r2SCAN+rVV10 run on slab model of the orthorhombic Pca21 ZrO₂ (011) surface (free-standing, 4 cation layers), bulk polarization along c, pristine surfaces, named by the polarization of the unrelaxed slab (remark: not checked against measurements; the film left that phase as it relaxed, and what it became depends on the search) finished: mean bond length of oxygen with 3 cation neighbours on the positively polarised face = 2.15 Å, average Bader charge of 3-fold coordinated O on the positive polar surface = -1.31 e
r2SCAN+rVV10 run on a free-standing (001) film of 6 cation layers cut from monoclinic (P21/c) Hf0.5Zr0.5O2, Hf and Zr in alternate planes, with 2 NH3 taken up on each face per 27 Å² cell (remark: not checked against measurements; sensitive to the arrangement of H) finished: ⟨M–O⟩ bond length of 3-coordinated O at the lower-vacuum-level termination = 2.10 Å, mean net Bader charge of O with 3 nearest-neighbor cations at the face with the lower E_vac = -1.31 e, ⟨M–O⟩ bond length of 4-coordinated O at the lower-vacuum-level termination = 2.20 Å, mean net Bader charge of O with 4 nearest-neighbor cations at the face with the lower E_vac = -1.35 e, average bond length of 2-fold cation-coordinated OH at the termination with the lower vacuum level = 2.15 Å, mean Bader charge on OH coordinated to 2 cations on the lower-vacuum-level side = -0.72 e
r2SCAN+rVV10 run on isolated slab with 2 metal-atom layers built from bulk Fm-3m HfO₂ in the (111) orientation, nothing adsorbed on either face (remark: not checked against measurements) finished: avg. bond length of surface O (CN = 3) = 2.20 Å, average Bader charge of 3-fold coordinated surface O = -1.35 e, avg. bond length of surface O (CN = 4) = 2.16 Å, average Bader charge of 4-fold coordinated surface O = -1.33 e